HgKLiSe$_2$ (No. 119) | r2SCAN | energy of formation: -1.0 eV/atom
Cu$_3$RhTi$_4$ (No. 99) | LAK (remark: doubtful: it includes the strain energy of another functional's geometry) | energy of formation: -0.2 eV/atom